DFT results

With r2SCAN meta-GGA, we obtain for a neutral missing Sr atom in SrAg$_{2}$ [No. 74] (24-atom supercell) (remark: doubtful: the average over energy may be far from the value at the Fermi level itself, and can even change the other way) a near-Fermi-level density of states (DOS, window half-width ≈ 0.4 eV) of 0.323 states/eV per atom. With revPBE+D3(BJ), we obtain for a sheet of β-gallium(II) sulfide [No. 194] (thickness 1 layer) a hole conductivity effective mass (directional harmonic mean) of 3.540 mₑ.